Crystal	System	Theory	Remark	Result
clean RuAl(110) surface	Cl atom (in Cl3Nb; bonded to Nb, and to Ru of the surface) of reacted NbCl5 (split into Cl3Nb (on Al and Ru) and 2 × Cl (on Al and Ru)), at a coverage of 1.00/nm²	r²SCAN ΔSCF on r²SCAN+rVV10 geometries	not checked against measurements; other products may be lower	core-level Cl 2p3/2 binding-energy shift (relative to Cl bonded to Nb in gaseous NbCl5, the mean over its unlike such atoms, after adding the adsorbate-free surface's work function) -2.35 eV; initial-state part of the Cl 2p3/2 shift (relative to Cl bonded to Nb in gaseous NbCl5, the mean over its unlike such atoms, after adding the adsorbate-free surface's work function) -0.02 eV; final-state (screening) part of the Cl 2p3/2 shift (relative to Cl bonded to Nb in gaseous NbCl5, the mean over its unlike such atoms, after adding the adsorbate-free surface's work function) -2.33 eV
adsorbate-free Mo(110)	Cl atom (bonded to Ta) of intact adsorbed TaCl5, at a coverage of 0.89/nm²	PBEsol ΔSCF on r²SCAN+rVV10 geometries	not checked against measurements; at best metastable, as a reacted form is lower; a charge-transfer final state, so the main line may lie higher	core-level Cl 2p3/2 binding-energy shift (relative to Cl bonded to Ta in gaseous TaCl5, 2.27 Å from its heavy neighbour, after adding the adsorbate-free surface's work function) -3.93 eV
α-cristobalite SiO2(101) slab with single (Q3) silanols at a coverage of 4.9 nm⁻²	Cl atom (in AlCl3; bonded to Al; one of 6 alike) of reacted Al2Cl6 (split into 2 × AlCl3 (on O)), at a coverage of 0.61/nm²	HSE06 ΔSCF on r²SCAN+rVV10 geometries	not checked against measurements; other products may be lower	core-level Cl 2p3/2 binding-energy shift (relative to Cl bonded to Al in gaseous Al2Cl6) -1.39 eV
adsorbate-free Ru(0001)	Cl atom (bonded to 3 Ru of the surface; one of 2 alike) of the adsorbed product of the step SiH2Cl* → SiH2* + Cl* (earlier: SiH2Cl2 dissociates at its bond to Cl), at a coverage of 0.99/nm²	PBEsol ΔSCF on r²SCAN+rVV10 geometries	not checked against measurements; two H had left the Si atom beforehand, which the equation doesn't show; the product may have lower forms	core-level Cl 2p3/2 binding-energy shift (relative to Cl bonded to Si in gaseous SiH2Cl2, after adding the adsorbate-free surface's work function) -2.41 eV
a-Al2O3 with F coverage of 7.2 nm⁻²	Cl atom (bonded to B, and to Al of the surface; Cl-B 1.88 Å, Cl-surface Al 2.59 Å) of intact adsorbed BCl3, at a coverage of 0.90/nm²	r²SCAN ΔSCF on r²SCAN+rVV10 geometries	not checked against measurements; one small patch, and a learned potential made the glass; the surface is metastable, as it has a lower form; partly dissociated, with a bond stretched by over 18%; at best metastable, as a reacted form is lower; a bond of the surface opens	core-level Cl 2p3/2 binding-energy shift (relative to Cl bonded to B in gaseous BCl3) -0.84 eV; initial-state part of the Cl 2p3/2 shift (relative to Cl bonded to B in gaseous BCl3) 0.12 eV; final-state (screening) part of the Cl 2p3/2 shift (relative to Cl bonded to B in gaseous BCl3) -0.96 eV
hydroxylated monoclinic HfO2(-111) surface (2.3 terminal OH/nm², 2.3 bridging OH/nm²)	Cl atom (in Cl5Si2; bonded to Si; Cl-Si 2.04 Å; one of 2 alike) of reacted Si2Cl6 (split into Cl5Si2 (on Hf and O) and Cl (on Hf)), at a coverage of 0.76/nm²	HSE06 ΔSCF on r²SCAN+rVV10 geometries	not checked against measurements; other products may be lower	core-level Cl 2p3/2 binding-energy shift (relative to Cl bonded to Si in gaseous Si2Cl6) -1.86 eV
amorphous InGaZnO4 surface at a coverage of 6.9 OH per nm²	Cl atom (in Cl5Si2; bonded to Si; one of 5 alike) of reacted Si2Cl6 (split into Cl5Si2 (on O) and Cl (on Ga)), at a coverage of 0.86/nm²	PBEsol ΔSCF on r²SCAN+rVV10 geometries	not checked against measurements; one small patch, and a learned potential made the glass; the surface is metastable, as it has a lower form; other products may be lower	core-level Cl 2p3/2 binding-energy shift (relative to Cl bonded to Si in gaseous Si2Cl6) -1.47 eV